First-principles data

## triclinic Tl₂MnSiS₄ in P-1
HSE06 results
calculated minimum direct band gap: 2.90 eV
calculated electronic band gap Eg with SOC included: 2.61 eV

## orthorhombic Hf₂ZrIrAg₂Al₃ in Amm2
r2SCAN results
main component Vzz of the EFG tensor at Ir: -14.4 ×10²¹ V/m²
Ir quadrupolar asymmetry parameter ηQ: 0.04
unsigned quadrupole coupling constant (QCC) of Ir: 283 MHz
highest nuclear quadrupole resonance frequency of iridium: 142 MHz

## orthorhombic LaCo₅ in Cmmm
r2SCAN + spin-orbit coupling results
orbital contribution to the La magnetic moment with spins oriented along the c axis: -0.023 μB
m_orb(La) for M ∥ b: -0.021 μB

## tetragonal SrMnSb₂ in P4/nmm
r2SCAN + spin-orbit coupling results
orbital contribution to the Mn magnetic moment with spins oriented along the c axis: 0.033 μB
orbital moment per Mn atom (M ∥ a): 0.027 μB

## orthorhombic YbAuCd in Pnma
r2SCAN results
main component Vzz of the EFG tensor at Au: 19.6 ×10²¹ V/m²
Au quadrupolar asymmetry parameter ηQ: 0.88
unsigned quadrupole coupling constant (QCC) of Au: 260 MHz
highest nuclear quadrupole resonance frequency of gold: 146 MHz

## tetragonal Fe₂MnSi in P4/mmm
r2SCAN + spin-orbit coupling results
orbital contribution to the Fe magnetic moment with spins oriented along the c axis: 0.045 μB
orbital contribution to the Mn magnetic moment with spins oriented along the c axis: 0.013 μB
orbital moment per Fe atom (M ∥ a): 0.050 μB
orbital moment per Mn atom (M ∥ a): 0.021 μB

## tetragonal Cu₃MnS₄ in I-42m
r2SCAN + spin-orbit coupling results
magnetic anisotropy energy density: 0.030 MJ/m³
E_MCA: 0.027 meV per magnetic atom

## orthorhombic CaPtAl in Pnma
r2SCAN results
lowest volume plasmon energy Ep: 12.60 eV
hyperbolic bandwidth: 0.00 eV

## Sr2Ca2Bi2S in I4/mmm
HSE06 + spin-orbit coupling results
intrinsic Seebeck coefficient at 900 K: -65 μV/K

## tetragonal YIr₃P in I4mm
r2SCAN results
lowest volume plasmon energy Ep: 17.20 eV

## monoclinic ScInF₄ in C2/c, F-site O, Wyckoff position 8f (0.21, 0.46, 0.69), at the chemical potential limit most favorable to the defect
r2SCAN with HSE06 band edges results
defect formation energy with EF halfway between the VBM and CBM: 0.25 eV

## triclinic C₄₄H₃₂ in P-1
r2SCAN+rVV10 shifted to the HSE06 gap results
real refractive index (589 nm): 1.80